At the r2SCAN level, the jump of one host Zr atom into a neighboring Zr vacancy in ZrSi (space group Cmcm) (3.44 Å hop along (0, 0.29, -0.5) in fractional coordinates) (remark: not checked against measurements) shows a migration barrier of 4.78 eV. At the PBEsol level, the jump of one host Al atom into a neighboring Al vacancy in PtAl (space group P213) (3.02 Å hop along (-0.19, 0.31, 0.5) in fractional coordinates) (remark: not checked against measurements) shows a migration barrier of 1.07 eV. According to RPBE, the jump of one host Ni atom into a neighboring Ni vacancy in NiSi2 (space group Fm-3m) (3.81 Å jump with fractional vector 0, 0.5, 0.5) (remark: not checked against measurements; the real crystal may never be dilute in its defects; may depend on the cell's size; the jump passes through an intermediate minimum) has a migration barrier of 2.83 eV. According to PBEsol, the jump of one host Si atom into a neighboring Si vacancy in CaSi2 (space group R-3m) (3.87 Å hop between symmetry-equivalent Si sites (Wyckoff 6c, shortest bond Si–Si 2.38 Å), jump vector (0, 1, 0) in fractional coordinates) (remark: not checked against measurements; may depend on the cell's size) has a migration barrier of 2.29 eV. At the RPBE level, the jump of one solute Sb atom into a neighboring Ag vacancy in Ag (space group Fm-3m) (2.9 Å hop along (0, 0.5, 0.5) in fractional coordinates) (remark: not checked against measurements) shows a migration barrier of 0.47 eV. At the RPBE level, the jump of one host Ni atom into a neighboring Ni vacancy in NiAl (space group Pm-3m) (2.86 Å hop along (1, 0, 0) in fractional coordinates) (remark: not checked against measurements) shows a migration barrier of 2.42 eV. According to r2SCAN, the jump of one solute Co atom into a neighboring Au vacancy in Au (space group Fm-3m) (2.92 Å hop along (0, 0.5, 0.5) in fractional coordinates) (remark: not checked against measurements) has a migration barrier of 0.50 eV. According to RPBE, the jump of one host Si atom into a neighboring Si vacancy in LaSi2 (space group I41/amd) (2.34 Å hop along (0, 0, -0.17) in fractional coordinates) (remark: not checked against measurements) has a migration barrier of 0.45 eV. According to RPBE, the jump of one solute Ga atom into a neighboring Cu vacancy in Cu (space group Fm-3m) (2.53 Å hop along (0, 0.5, 0.5) in fractional coordinates) (remark: not checked against measurements) has a migration barrier of 0.44 eV. At the PBEsol level, the jump of one host Rh atom into a neighboring Rh vacancy in Rh2Si (space group Pnma) (2.8 Å hop, Δr = (-0.37, 0, 0.27) in fractional coordinates, Rh 4c site (NN Si, 2.47 Å) → Rh 4c site (NN Si, 2.39 Å)) (remark: not checked against measurements) shows a migration barrier of 1.57 eV and a saddle-point energy relative to the final state of the forward jump of 1.54 eV. According to r2SCAN, the jump of one solute Re atom into a neighboring Ir vacancy in Ir (space group Fm-3m) (2.72 Å hop along (0, 0.5, 0.5) in fractional coordinates) (remark: not checked against measurements; not relaxed in its magnetic state) has a migration barrier of 3.33 eV. According to RPBE, the jump of one host Al atom into a neighboring Al vacancy in Al3Ta (space group I4/mmm) (Al(2b) → Al(4d) jump, d = 2.86 Å, fractional displacement (0, -0.5, 0.25), D0_22 structure) (remark: not checked against measurements) has a migration barrier of 0.73 eV and a saddle-point energy relative to the final state of the forward jump of 1.21 eV. According to r2SCAN, the jump of one host Zr atom into a neighboring Zr vacancy in Zr2Si (space group I4/mcm) (2.96 Å hop along (-0.32, -0.32, 0) in fractional coordinates) (remark: not checked against measurements; not relaxed in its magnetic state) has a migration barrier of 0.80 eV. At the PBEsol level, the jump of one host Zr atom into a neighboring Zr vacancy in ZrAl (space group Cmcm) (3.36 Å hop along (0.5, -0.18, 0.5) in fractional coordinates) (remark: not checked against measurements) shows a migration barrier of 1.45 eV. At the PBEsol level, the jump of one solute Ni atom into a neighboring Ta vacancy in Ta (space group Im-3m) (2.86 Å hop along (0.5, 0.5, 0.5) in fractional coordinates) (remark: not checked against measurements) shows a migration barrier of 0.96 eV. According to RPBE, the jump of one host W atom into a neighboring W vacancy in WSi2 (space group I4/mmm) (3.21 Å hop along (0, -1, 0) in fractional coordinates) (remark: not checked against measurements) has a migration barrier of 6.54 eV. According to r2SCAN, the jump of one solute Co atom into a neighboring W vacancy in W (space group Im-3m) (2.74 Å hop along (0.5, 0.5, 0.5) in fractional coordinates) (remark: not checked against measurements) has a migration barrier of 0.92 eV. At the RPBE level, the jump of one host Si atom into a neighboring Si vacancy in ZrSi2 (space group Cmcm) (2.6 Å hop between symmetry-equivalent Si sites (Wyckoff 4c, shortest bond Si–Si 2.60 Å), jump vector (-0.5, 0, -0.5) in fractional coordinates) (remark: not checked against measurements) shows a migration barrier of 0.76 eV. According to r2SCAN, the jump of one host Hf atom into a neighboring Hf vacancy in HfAl (space group Cmcm) (3.28 Å hop along (0.5, 0.17, 0.5) in fractional coordinates) (remark: not checked against measurements) has a migration barrier of 1.78 eV. At the RPBE level, the jump of one host Si atom into a neighboring Si vacancy in TaSi2 (space group P6222) (2.83 Å hop along (0.32, -0.37, 0) in fractional coordinates) (remark: not checked against measurements) shows a migration barrier of 0.47 eV. At the PBEsol level, the jump of one host Si atom into a neighboring Si vacancy in YSi (space group Cmcm) (4.28 Å jump with fractional vector -1, 0, 0) (remark: not checked against measurements; not relaxed in its magnetic state) shows a migration barrier of 4.28 eV. According to PBEsol, the jump of one host Si atom into a neighboring Si vacancy in Ni3Si (space group Pm-3m) (3.46 Å hop along (1, 0, 0) in fractional coordinates) (remark: not checked against measurements; not relaxed in its magnetic state) has a migration barrier of 3.06 eV. At the PBEsol level, the jump of one host Si atom into a neighboring Si vacancy in IrSi (space group Pnma) (2.71 Å hop along (-0.36, -0.5, -0.13) in fractional coordinates) (remark: not checked against measurements; the crystal distorts easily, so it may depend on the cell; may depend on the cell's size) shows a migration barrier of 1.15 eV. At the PBEsol level, the jump of one host Si atom into a neighboring Si vacancy in RhSi (space group Pnma) (2.66 Å hop along (-0.37, -0.5, 0.11) in fractional coordinates) (remark: not checked against measurements) shows a migration barrier of 1.18 eV.